Calculated properties

compound & symmetry & functional & result \\
\hline
CuFeP$_2$O$_7$ & P1 & r2SCAN+U & Cu 3d PDOS per atom integrated over occupied states 9.3; band center ε_3d − E$_{VBM}$ of occupied Cu states -2.25 eV; Fe 3d PDOS per atom integrated over occupied states 6.0; band center ε_3d − E$_{VBM}$ of occupied Fe states -4.40 eV; P 3p PDOS per atom integrated over occupied states 0.9; band center ε_3p − E$_{VBM}$ of occupied P states -7.13 eV \\
UCuSn & P6$_3$/mmc & r²SCAN & elastic constant C$_{11}$ 157 GPa; elastic constant C$_{12}$ 57.8 GPa; elastic constant C$_{13}$ 52.4 GPa; elastic constant C$_{33}$ 85.4 GPa; elastic constant C$_{44}$ 48.6 GPa \\
TlUBr$_5$ & C2/c & r2SCAN+U & energy above the convex hull 42 meV per atom; D$_{calc}$ 5.05 g/cc \\
Cu$_4$In & I4/m & r²SCAN & PDOS(E$_F$) of copper 3d orbitals per eV per atom of Cu 0.092; PDOS(E$_F$) of indium 5s orbitals per eV per atom of In 0.11; PDOS(E$_F$) of indium 5p orbitals per eV per atom of In 0.46 \\
Rh$_6$Zn$_5$Sb & Immm & r²SCAN & reflectance at a wavelength of 450 nm 51 %; reflectance at a wavelength of 550 nm 52 %; reflectance at a wavelength of 633 nm 51 %; reflectance at a wavelength of 650 nm 51 % \\
Ca3HgCl8 & R-3m & r2SCAN+rVV10 shifted to the HSE06 gap & long-wavelength limit of the optical refractive index n$_∞$ 1.76; ε$_{inf}$ 3.11; optical constant n at 589 nm 1.80; static electronic birefringence 0.049; optical birefringence at 589 nm 0.052; constringence 31 \\
C$_4$H$_{16}$I$_4$N$_2$O$_2$Sn & P2$_1$/c & HSE06 & computed direct band gap 1.56 eV; computed band gap in the presence of spin-orbit coupling 1.29 eV; computed direct gap E$_g$,dir with spin-orbit coupling included 1.29 eV \\
HfPd$_6$Au$_2$ & C2/m & r²SCAN & avg. Bader charge (Hf) 1.93 e; avg. Bader charge (Pd) -0.18 e; avg. Bader charge (Au) -0.43 e \\
SrYS$_2$ & R$\bar{3}$m & r²SCAN & position of the reflectivity dip 500 nm; reflectivity at the dip 3 % \\
ScPd6Ga & Cmmm & r²SCAN & avg. Bader charge (Sc) 1.66 e; avg. Bader charge (Pd) -0.39 e; avg. Bader charge (Ga) 0.67 e \\
BiMnPaO$_6$ & P312 & r2SCAN+U & EFG tensor eigenvalue V$_{zz}$ for Bi 11.6 ×10²¹ V/m²; quadrupole asymmetry parameter for bismuth 0.00; size of the Bi NMR quadrupolar coupling C$_Q$ 118 MHz; highest Bi NQR frequency 19.7 MHz; EFG tensor eigenvalue V$_{zz}$ for Mn 0.115 ×10²¹ V/m²; quadrupole asymmetry parameter for manganese 0.26 \\
cubic antiperovskite Ba$_3$SnN & - & r2SCAN+rVV10 & PDOS(E$_F$) of barium 5d orbitals per eV per atom of Ba 0.52; PDOS(E$_F$) of tin 5s orbitals per eV per atom of Sn 0.011; PDOS(E$_F$) of tin 5p orbitals per eV per atom of Sn 2.41; PDOS(E$_F$) of nitrogen 2p orbitals per eV per atom of N 1.35 \\